Computed values

Crystal, Space group, Case, Theory, Remark, Result
HfZrSn, P4/nmm, "Pb substituting for Sn, 1 in 8", WC, -, average DOS within approximately ±0.4 eV of the Fermi level 0.814 states/eV per atom
fluorite-type In₂Au, -, "substitutional Rh impurity at the In site (Rh_In), sublattice concentration 1/16", PBEsol, doubtful, average DOS within approximately ±0.4 eV of the Fermi level 0.410 states/eV per atom
CoFe₃Nb₂, No. 166, "substitutional Pd impurity at the Co site (Pd_Co), sublattice concentration 1/4", PBEsol, -, average DOS within approximately ±0.4 eV of the Fermi level 1.267 states/eV per atom; electron spin polarization in an energy window around EF 3.32 %; total spin moment per cell 11.05 μ_B; largest single-site spin moment (m_max) 1.147 μ_B
NbRuAl2, P4/mmm, "Cd substituting for Al, 25% Cd", HSE06, -, average DOS within approximately ±0.4 eV of the Fermi level 0.479 states/eV per atom
Ti3Pt, Pm-3n, "Zn substituting for Pt, 1 in 8", HSE06, -, average DOS within approximately ±0.4 eV of the Fermi level 0.815 states/eV per atom
SnGa₄Zn₃La₂, No. 21, -, r2SCAN+SOC, -, average DOS within approximately ±0.4 eV of the Fermi level 0.272 states/eV per atom
Sc₂Ba₃O₇, No. 139, "neutral interstitial Li atom (Liᵢ), 60 atoms per supercell", PBEsol, "doubtful: a missing or small moment may come from starting with too little spin, or none", average DOS within approximately ±0.4 eV of the Fermi level 0.896 states/eV per atom
AgPtSr₄, No. 123, "substitutional Hg impurity at the Ag site (Hg_Ag), sublattice concentration 1/4", r2SCAN, -, average DOS within approximately ±0.4 eV of the Fermi level 0.709 states/eV per atom
Sc₄Y, No. 12, "neutral vacancy on the Sc sublattice (V_Sc), 30 atoms per supercell", r2SCAN, -, average DOS within approximately ±0.4 eV of the Fermi level 1.726 states/eV per atom
AlWO₄, No. 65, "substitutional Au impurity at the W site (Au_W), sublattice concentration 1/4", PBEsol, -, average DOS within approximately ±0.4 eV of the Fermi level 0.241 states/eV per atom
A15 V3Sn, Pm-3n, -, PBEsol, -, average DOS within approximately ±0.4 eV of the Fermi level 1.369 states/eV per atom
Bi₂GaY₆, No. 189, "neutral Ga interstitial (Gaᵢ), 27 atoms per supercell", BEEF-vdW, -, average DOS within approximately ±0.4 eV of the Fermi level 1.083 states/eV per atom
Ni₆Sb, No. 123, -, optB86b-vdW, -, average DOS within approximately ±0.4 eV of the Fermi level 1.379 states/eV per atom; electron spin polarization in an energy window around EF -30.63 %; largest single-site spin moment (m_max) 0.544 μ_B
In₅PdZr, No. 123, "substitutional Ni impurity at the Pd site (Ni_Pd), sublattice concentration 1/4", HSE06, -, average DOS within approximately ±0.4 eV of the Fermi level 0.390 states/eV per atom
copper carbodiimide, No. 63, "sheet, layer count 1", rev-vdW-DF2, -, average DOS within approximately ±0.4 eV of the Fermi level 0.431 states/eV per atom
Pd₆BaSi₄, No. 187, -, r2SCAN+SOC, -, average DOS within approximately ±0.4 eV of the Fermi level 0.388 states/eV per atom